Simulation summary

PET-OMAD-S (machine-learned potential) predicts that the (11-20) surface of rhombohedral Cu2ZrWO6 (space group R-3) (10.4 Å thick film) has a surface energy per unit area of 0.9 J m⁻². PBEsol predicts that the (10-10) surface of hexagonal ZrSiC2 (space group P63mc) (8.5 Å thick film) has a surface energy per unit area of 1.3 J m⁻².